DFT results

Within HSE06, ordered Cd₀.₅Hg₀.₂₅Zn₀.₂₅Te (No. 38) is found to have a m_e* of 0.08 m_e.
ZrRhP (No. 216) was studied in r2SCAN, where its wavenumber of the lowest-lying optical phonon at the Brillouin zone centre (negative if imaginary) equals 231.0 1/cm, its average κ_L at 300 K equals 18.80 W m-1 K-1 and its directionally averaged lattice thermal conductivity at 300 K without isotope scattering equals 19.30 W m-1 K-1.